Computed values

Eu3Rh8B6 [Fmmm, no. 69]
functional: r2SCAN meta-GGA
nearest-neighbour Rh–B distance: 2.12 angstrom
nearest-neighbour Eu–B distance: 2.99 angstrom
nearest-neighbour spacing d(Eu–Eu): 3.10 angstrom

CsNaPtF6 [P312, no. 149]
functional: r2SCAN meta-GGA
nearest-neighbour Pt–F distance: 1.95 angstrom
nearest-neighbour Na–F distance: 2.31 angstrom
nearest-neighbour Cs–F distance: 2.97 angstrom

(NH4)2C4N12 [C2/m, no. 12]
functional: r2SCAN+rVV10
nearest-neighbour H–N distance: 1.03 angstrom
nearest-neighbour spacing d(N–N): 1.31 angstrom
nearest-neighbour C–N distance: 1.34 angstrom

Nb6SnBi [Pm-3]
functional: r2SCAN meta-GGA
nearest-neighbour spacing d(Nb–Nb): 2.63 angstrom
nearest-neighbour Nb–Sn distance: 2.97 angstrom
nearest-neighbour Nb–Bi distance: 2.99 angstrom